r2SCAN meta-GGA run on SrIr6Si4 in P-6m2 finished: reflectance at a wavelength of 450 nm = 47 %, reflectance at a wavelength of 550 nm = 49 %, reflectance at a wavelength of 633 nm = 51 %, reflectance at a wavelength of 650 nm = 49 %
r2SCAN meta-GGA run on ZnCuNiV in P4mm, No. 99 finished: reflectance at a wavelength of 450 nm = 54 %, reflectance at a wavelength of 550 nm = 54 %, reflectance at a wavelength of 633 nm = 55 %, reflectance at a wavelength of 650 nm = 56 %